Computed values

C4H7Cl3O in #14 by DFT-r2SCAN => electronic band gap at the r2SCAN level without SOC 3.79 eV
As3CrMn2 in #10 by DFT-r2SCAN => dNN(Cr–As) 2.57 angstrom, dNN(Mn–As) 2.58 angstrom
LaMg2N4V in #31 by DFT-HSE06 => calculated direct gap Eg^dir 3.53 eV, calculated band gap with SOC 3.48 eV
Y3Co4Al12 in P63/mmc by DFT-r2SCAN => partial DOS of Y 4d states at EF per eV and Y atom 0.56, partial DOS of Co 3d states at EF per eV and Co atom 0.47, partial DOS of Al 3p states at EF per eV and Al atom 0.11
Hf4ZrZn in P4/mmm by DFT-r2SCAN => reflectance at 450 nm 50 %, reflectance at 550 nm 52 %, reflectance at 633 nm 53 %, reflectance at 650 nm 54 %
AgNi3Y4 in #25 by DFT-r2SCAN => reflectance at 450 nm 53 %, reflectance at 550 nm 57 %, reflectance at 633 nm 55 %, reflectance at 650 nm 55 %
H6SiSr in #166 by DFT-r2SCAN => electron effective mass 0.35 m0
CaIn9Sc2 in #123 by DFT-r2SCAN => bulk elastic modulus 55 GPa
KLiSb2S4 in Cmcm by DFT-r2SCAN => enthalpy of formation -0.76 eV/atom
PS4Sc4 in #87 by DFT-r2SCAN => zz component of the S electric-field-gradient tensor in its principal axis system -2.26 ×10²¹ V/m², S-site field-gradient asymmetry parameter 0.02, S NQCC (absolute value) 3.80 MHz, highest pure quadrupole resonance frequency of sulfur 1.90 MHz
GePd2SiSr in #129 by DFT-r2SCAN => optical dielectric constant (real part, 633 nm) -12, ε2 at 633 nm 10
InSZr3 in #12 by DFT-r2SCAN => unscreened intraband plasma energy 3.11 eV, lowest bare plasma energy over all polarisations 1.76 eV, lowest volume plasmon energy Ep 16.70 eV, opaque-surface solar absorptance α_sol 47 %, visible light transmittance of a 10 nm film 26 %, width of the energy range where the principal components of Re ε differ in sign 0.00 eV
La3GaO in P4/mmm by DFT-r2SCAN => width of the energy range where the principal components of Re ε differ in sign 0.00 eV, mean imaginary part of the interband dielectric function from 800 to 2500 nm 37
K2MnCl4·2H2O in #121 by r2SCAN+U => conduction-band density-of-states effective mass 0.41 m0, conduction band effective density of states Nc at 300 K 6.7e+18 cm^-3, energy separation to the next conduction band of the same spin 0.25 eV, mh 2.7 m0, valence-band density-of-states effective mass 4.3 m0, effective density of states in the valence band at 300 K 2.3e+20 cm^-3
ScHfCo4 in F-43m by DFT-r2SCAN => imaginary dielectric function ε2 (interband only) at 0.5 eV 49, imaginary dielectric function ε2 (interband only) at 0.75 eV 52, imaginary dielectric function ε2 (interband only) at 1 eV 48, imaginary dielectric function ε2 (interband only) at 1.25 eV 43, imaginary dielectric function ε2 (interband only) at 1.5 eV 35, imaginary dielectric function ε2 (interband only) at 2 eV 28
K4FeSe4 in P42/nmc by r2SCAN+rVV10 => density of electronic states at εF 0.40 per eV per atom